Computed values

r2SCAN+rVV10 gives orthorhombic BaAl2Se2S2 in Cccm, No. 66 (at 600 K) a Λ_median of heat-carrying phonons of 9.9 nm, a median group velocity of heat-carrying phonons of 2.0 km/s and a median τ of heat-carrying phonons of 5.4 ps.

r2SCAN meta-GGA predicts that CuRhAsO6 in P-31c (at 300 K) has a Λ_median of heat-carrying phonons of 20 nm, a median group velocity of heat-carrying phonons of 3.6 km/s and a median τ of heat-carrying phonons of 4.9 ps.